Simulation summary

formula; case; method; remark; result
an O vacancy in amorphous In-Ga-Zn oxide (In:Ga:Zn = 5:1:6); 162-atom sample no. 7; r2SCAN; "a learned potential made the glass; not checked against measurements"; "mean ΔE over all O sites (local relaxation only, reference: most stable form found), charge +2 1.37 eV; std. dev. of the energy over all O sites, charge +2, locally relaxed structures 0.71 eV"
amorphous gallium zinc oxide (Ga:Zn = 5:1 in atomic ratio) with interstitial hydrogen; 174-atom model no. 5; r2SCAN; "a learned potential made the glass; not checked against measurements"; "E_mean over all O sites − E_min (lowest found), charge state +1 0.77 eV; σ(E) across all O sites at charge +1 0.34 eV"
an O vacancy in amorphous In-Ga oxide (In:Ga = 1:1); 180-atom sample no. 4; r2SCAN; "a learned potential made the glass; not checked against measurements"; "mean ΔE over all O sites (local relaxation only, reference: most stable form found), charge +2 1.86 eV; std. dev. of the energy over all O sites, charge +2, locally relaxed structures 0.76 eV"
amorphous indium zinc oxide (In:Zn = 1:2 in atomic ratio) with interstitial hydrogen; 156-atom model no. 4; r2SCAN; "a learned potential made the glass; not checked against measurements"; "E_mean over all O sites − E_min (lowest found), charge state +1 0.71 eV; σ(E) across all O sites at charge +1 0.31 eV"
H at an interstitial site in amorphous In-Ga-Zn oxide (In:Ga:Zn = 2:3:1 at. ratio); 174-atom model no. 6; r2SCAN; "a learned potential made the glass; not checked against measurements"; "E_mean over all O sites − E_min (lowest found), charge state +1 1.06 eV; σ(E) across all O sites at charge +1 0.43 eV"
amorphous gallium zinc oxide (Ga:Zn = 2:1 in atomic ratio) with interstitial hydrogen; 168-atom model no. 2; r2SCAN; "a learned potential made the glass; not checked against measurements"; "E_mean over all O sites − E_min (lowest found), charge state +1 1.03 eV; σ(E) across all O sites at charge +1 0.47 eV"
amorphous gallium zinc oxide (Ga:Zn = 1:2 in atomic ratio) with interstitial hydrogen; 156-atom model no. 7; r2SCAN; "a learned potential made the glass; not checked against measurements"; "E_mean over all O sites − E_min (lowest found), charge state +1 0.97 eV; σ(E) across all O sites at charge +1 0.39 eV"
V_O defect in amorphous Ga2O3; 180-atom model no. 1; r2SCAN; "a learned potential made the glass; not checked against measurements"; "mean ΔE over all O sites (local relaxation only, reference: most stable form found), charge +2 1.74 eV; std. dev. of the energy over all O sites, charge +2, locally relaxed structures 0.82 eV"
missing oxygen atom in amorphous In-Ga-Zn oxide with In, Ga and Zn in the atomic ratio 1:1:2; 162-atom model no. 3; r2SCAN; "a learned potential made the glass; not checked against measurements"; "mean ΔE over all O sites (local relaxation only, reference: most stable form found), charge +2 1.69 eV; std. dev. of the energy over all O sites, charge +2, locally relaxed structures 0.65 eV"
missing oxygen atom in amorphous In-Ga-Zn oxide with In, Ga and Zn in the atomic ratio 2:1:3; 162-atom model no. 1; r2SCAN; "a learned potential made the glass; not checked against measurements"; "mean ΔE over all O sites (local relaxation only, reference: most stable form found), charge +2 1.89 eV; std. dev. of the energy over all O sites, charge +2, locally relaxed structures 0.72 eV"
H at an interstitial site in amorphous InGaZnO4 formed by cooling at 270 K/ps; 168-atom model no. 1; r2SCAN; "a learned potential made the glass; not checked against measurements"; "E_mean over all O sites − E_min (lowest found), charge state +1 0.84 eV; σ(E) across all O sites at charge +1 0.40 eV"